DFT results

1. Ta2GaGe (R3m): PET-OMAD-S (machine-learned potential) formation energy from the elements -0.13 eV atom⁻¹
2. monoclinic CsAuTe2Se (C2/c): PET-OMat-S (machine-learned potential) formation energy from the elements -0.47 eV atom⁻¹
3. Sr2HgMoO6 (I4/m): r2SCAN+D3(BJ) formation energy from the elements -2.29 eV atom⁻¹
4. AgIn2Ga3S4Se4 (P2): PET-OMat-S (machine-learned potential) formation energy from the elements -0.54 eV atom⁻¹
5. LiRbKAs (F-43m): WC formation energy from the elements -0.10 eV atom⁻¹
6. Sr2CaRuO6 (I4/m): rev-vdW-DF2 formation energy from the elements -2.42 eV atom⁻¹
7. monoclinic diyttrium triselenide (P21/m): vdW-DF3-opt1 (remark: doubtful: it includes the strain energy of another functional's geometry) formation energy from the elements -1.91 eV atom⁻¹
8. tetragonal nickel tantalate (P42/mnm): optB88-vdW (remark: doubtful: it includes the strain energy of another functional's geometry) formation energy from the elements -2.66 eV atom⁻¹
9. tetragonal MgInAlTe4 (I-4): HSE06 formation energy from the elements -0.67 eV atom⁻¹
10. rhombohedral LaPd2Sn (R-3m): rSCAN formation energy from the elements -0.86 eV atom⁻¹
11. orthorhombic Mg3Zr2TiPd6 (Immm): BEEF-vdW formation energy from the elements -0.64 eV atom⁻¹
12. HfPt2Se5Te (Cm): LDA (remark: doubtful: it includes the strain energy of another functional's geometry) formation energy from the elements -0.58 eV atom⁻¹
13. wurtzite indium monobismuthide: PBEsol+D3(BJ) formation energy from the elements 0.14 eV atom⁻¹
14. ilmenite-type zinc metasilicate (R-3): HSE06 formation energy from the elements -2.26 eV atom⁻¹; vs observed: ZnSiO3 (orthorhombic, Pbca): formation enthalpy -1232 kJ/mol, or -2.554 eV/atom
15. rhombohedral TlMnF6 (R-3): r2SCAN formation energy from the elements -2.38 eV atom⁻¹
16. rhombohedral SrBa3S4 (R-3m): r2SCAN formation energy from the elements -2.45 eV atom⁻¹
17. InGa5N6 (P3m1): LDA (remark: doubtful: it includes the strain energy of another functional's geometry) formation energy from the elements -0.58 eV atom⁻¹
18. cubic ScIr2Pb (Fm-3m): rMS-RPBEl formation energy from the elements -0.20 eV atom⁻¹
19. Mg3InGe8 (R-3m): AM05 formation energy from the elements 0.01 eV atom⁻¹
20. triclinic Ga3SeS2 (P-1): r2SCAN+D3(BJ) formation energy from the elements -0.78 eV atom⁻¹
21. tetragonal SrAu2Zn2 (I4/mmm): HSE06 (remark: doubtful: it includes the strain energy of another functional's geometry) formation energy from the elements -0.49 eV atom⁻¹
22. monoclinic Ga2ScAsS3 (Cm): PET-MAD-S 1.6 (machine-learned potential) formation energy from the elements -1.01 eV atom⁻¹
23. TiPdSn (P63/mmc): PBEsol formation energy from the elements -0.59 eV atom⁻¹
24. hexagonal Zr4In3 (P6/mmm): WC formation energy from the elements -0.32 eV atom⁻¹
25. monoclinic LaSeO3Cl (P21/m): r2SCAN formation energy from the elements -2.19 eV atom⁻¹
26. orthorhombic BaPtInSn2 (Imm2): optB88-vdW formation energy from the elements -0.68 eV atom⁻¹
27. tetragonal Ru3Zn (P4/mmm): PBEsol formation energy from the elements 0.10 eV atom⁻¹
28. rhombohedral AlPbP (R3m): optB88-vdW (remark: doubtful: it includes the strain energy of another functional's geometry) formation energy from the elements -0.28 eV atom⁻¹
29. CdSbO2I (P21/m): LDA (remark: doubtful: it includes the strain energy of another functional's geometry) formation energy from the elements -1.20 eV atom⁻¹
30. monoclinic NbVC (P21/m): PBEsol formation energy from the elements -0.48 eV atom⁻¹
31. trigonal NaIrSe2 (P-3m1): GAM formation energy from the elements -0.36 eV atom⁻¹
32. TaMoIr2 (Pmmm): LDA (remark: doubtful: it includes the strain energy of another functional's geometry) formation energy from the elements -0.43 eV atom⁻¹